When K$_6$Se$_4$Zn (space group P6$_3$mc, No. 186) is calculated with DFT (r2SCAN), the E$_f$ is -1.28 eV atom⁻¹.
When Pb2ZrSnO6 (space group Amm2) is calculated with DFT (LDA) (remark: doubtful: it includes the strain energy of another functional's geometry), the E$_f$ is -2.13 eV atom⁻¹.
We ran DFT (PBEsol) on HfSe$_4$V (space group Pc, No. 7) and found that its E$_f$ is -0.82 eV atom⁻¹.
When SbB3N4 (space group Pmm2) is calculated with rev-vdW-DF2, the E$_f$ is -0.09 eV atom⁻¹.